BaZr3N4 in P6_3/mmc by r2SCAN meta-GGA => permittivity at 633 nm (ε1) -2.6, permittivity at 633 nm (ε2) 1.6